Simulation summary

m-HfO2, point defect Mo_i, net spin 1 μB at charge -1 and 0 μB at charge -2 / r2SCAN meta-GGA (remark: such energies were too low in their lab check) / vertical photoionization energy (electron release from charge -2): 0.98 eV